Simulation summary

Formula	Space group	Case	Method	Result
AgCu4NiSn2	Pm	-	r2SCAN	a-axis length 5.486 Å; unit-cell parameter b 4.338 Å; c lattice constant 5.531 Å; ρ 9.346 g/cm^3; mean nearest-neighbour distance 2.602 Å; conventional-cell β 117.3 deg
WIr2Co	I4/mmm, No. 139	+−+− spin arrangement	PBEsol	density of states within about 0.4 eV of the Fermi energy 1.050 states/eV per atom